r2SCAN+rVV10 gives KRu2Sb2 (I4/mmm) a net magnetic moment of 0.00 μB/atom. r²SCAN gives tetragonal MnGaAl (I4/mmm, no. 139) a net magnetic moment of 0.00 μB/atom. r2SCAN+rVV10 gives cubic lead fluoride a net magnetic moment of 0.00 μB/atom. GGA-PBE predicts that tetragonal LaCoBN (P4/nmm, no. 129) has a net magnetic moment of 0.00 μB/atom. r²SCAN predicts that tetragonal Pa2USn (I4/mcm, no. 140) has a net magnetic moment of 0.00 μB/atom. r²SCAN predicts that tetragonal NaRhGe (P4/nmm, no. 129) has a net magnetic moment of 0.00 μB/atom. GGA-PBEsol gives cubic Hf2TcOs (Fm-3m, no. 225) a net magnetic moment of 0.00 μB/atom. r2SCAN+rVV10 predicts that monoclinic Na3Ti6NbO16 (P2_1/m, no. 11) has a net magnetic moment of 0.00 μB/atom.